Simulation summary

CCSD(T)//ωB97X-D3(BJ) predicts that the gas-phase dissociation CHFBrI → CFBrI + H (remark: not checked against measurements) has a ΔE_diss(0 K) of 4.05 eV. r²SCAN+rVV10 gives the reaction SiHCl* → Si* + HCl(g) (elimination from an adsorbed fragment; the group's Cl leaves with one of its own H atoms) bridging the two atoms of one dimer (Si and Si) on hydrogen-passivated (2×1) reconstruction of the silicon (001) surface, outside the reaction site (lateral cell area of 2.36 nm²) a transition-state interatomic distance of the Cl–H bond made in the reaction of 1.45 Å, a TS bond length of the Si–Cl bond that is cleaved of 2.63 Å, a TS bond length of the Si–H bond that is cleaved of 1.79 Å and a lower bound on the TS imaginary frequency of 419 1/cm. rev-vdW-DF2 predicts that Cu in place of one Ru atom 4.3 Å below the Al-terminated RuAl(100) surface (remark: this method missed its lab check on pure metals) has a reaction energy ΔE for host + Cu(s) → Cu-substituted host + Ru(s) of 0.18 eV. transition-state theory on RPBE//r²SCAN+rVV10 gives the reaction O-H* + SiMe3Cl → O-SiMe2Cl* + CH4 (first ligand exchange) on α-cristobalite SiO2(101) with single silanols (one OH per surface Si) at 4.9 per nm² (lateral cell area of 1.63 nm²) (remark: r2SCAN+rVV10 missed its lab check on barriers; a lower path may exist; other bonds change too) a common logarithm of the barrier-crossing frequency per free site, in s⁻¹, from the gas at 1 Torr and 100 °C of -28.8, a common logarithm of the barrier-crossing frequency per free site, in s⁻¹, from the gas at 1 Torr and 200 °C of -22.6, a common logarithm of the barrier-crossing frequency per free site, in s⁻¹, from the gas at 1 Torr and 300 °C of -18.6 and a common logarithm of the barrier-crossing frequency per free site, in s⁻¹, from the gas at 1 Torr and 400 °C of -15.7. r2SCAN predicts that an O atom (bonded to 1 In and 2 Zn; 3.20 Å from the defect) at interstitial H (charge -1; as a hydroxyl; nearest metals Zn at 2.3 Å, In at 2.5 Å, In at 2.8 Å, Zn at 2.8 Å and Ga at 3.1 Å) in amorphous In-Ga-Zn oxide (In:Ga:Zn = 1:1:2) (remark: such values missed their lab check; a learned potential made the glass; it may ionize in a larger cell; metals trap two of the electrons, and in HSE06 such forms are almost never as stable as charge +1; includes a lasting rearrangement of the glass) has a ¹⁷O QCC (C_Q) of 2.85 MHz and a quadrupolar asymmetry of 0.89. scalar-relativistic MP2 predicts that an isolated pair of neutral Li and Kr atoms (lowest electronic state found, relative to the separate atoms) (remark: not checked against measurements) has an interatomic potential at 1.4 Å of 8.045 eV, an interatomic potential at 1.5 Å of 5.511 eV, an interatomic potential at 1.6 Å of 3.767 eV, an interatomic potential at 1.8 Å of 1.770 eV, an interatomic potential at 2 Å of 0.863 eV and an interatomic potential at 2.2 Å of 0.459 eV. HISS predicts that Au on Hf's site in monoclinic HfO2 in P21/c (net spin 0 μB at charge -1 and 1 μB at charge -2) (remark: the host also self-traps holes; such values missed their lab check) has a vertical transition energy for radiative hole capture, initial charge state -2 of 2.43 eV and a vertical photoionization energy for hole emission from charge state -1 of 5.48 eV. rev-vdW-DF2 predicts that one Si dopant at a first-layer Cu lattice site of the Cu(100) slab (remark: this method missed its lab check on pure metals) has a reaction energy ΔE for host + Si(s) → Si-substituted host + Cu(s) of -0.43 eV and an energy change on moving the impurity to this site from an equivalent site 5.4 Å below the surface of -0.16 eV. r²SCAN+rVV10//rev-vdW-DF2 predicts that CH2OH on Mo(110) with preadsorbed ethylbenzene (1.7 molecules/nm²) (1.75 nm² cell, PhEt: ethylbenzene) (remark: the same calculation in rev-vdW-DF2 missed its lab check on clean surfaces; the search may have missed a lower arrangement of the layer) has an E_form (ref. CH4(g), H2O(g), H2(g)) of 0.62 eV. a collision-limit estimate on ωB97M(2)//PBE0-D3(BJ) gives the gas-phase reaction Zn(SiMe3)Cl → ZnCl + SiMe3 (remark: not checked against measurements) a maximum possible log10 k∞ at 200 °C, k∞ in s⁻¹ of -15.4, a maximum possible log10 k∞ at 300 °C, k∞ in s⁻¹ of -9.5 and a maximum possible log10 k∞ at 400 °C, k∞ in s⁻¹ of -5.3. optB88-vdW//rev-vdW-DF2 predicts that CH3C(CH2)O adsorbed on Ru(0001) (remark: the same calculation in rev-vdW-DF2 missed its lab check) has an E_form (ref. CH4(g), H2O(g), H2(g)) of 1.80 eV. B3LYP-D4/C-PCM with no outer waters predicts that [Ta(C5HF6O2)(OH)4]⁰(aq) (distorted octahedral, singlet, ligand bound by 2 carbonyl O; ligand, in any protonation state: hexafluoroacetylacetonate) has a bond length from Ta to the ligand's carbonyl O of 2.207 Å, a shortest Ta–O(hydroxide) distance of 1.918 Å and a Ta–OH bond length (max) of 1.927 Å.